First-principles data

Q: What does DD-PBE0 + transition-state theory with r2SCAN prefactors give for oxygen vacancy in low-density amorphous InGaZnO<sub>4</sub> (5.53 g/cm³) (site mean) (remark: a learned potential made the glass; not checked against measurements; in r2SCAN it would probably ionise first at most sites; a larger cell would probably lower r2SCAN's barrier at most sites)?
A: The log10 of the vacancy hop rate (s⁻¹), lowest-barrier hop, charge state 0, 100 °C is -11.9, the log10 of the vacancy hop rate (s⁻¹), lowest-barrier hop, charge state 0, 250 °C is -4.5 and the log10 of the vacancy hop rate (s⁻¹), lowest-barrier hop, charge state 0, 400 °C is -0.4.